Computed values

cubic gallium(III) nitride by PBEsol+D3(BJ) (remark: doubtful: it includes the strain energy of another functional's geometry) -> energy difference ΔE with respect to the wurtzite phase 6.25 meV/atom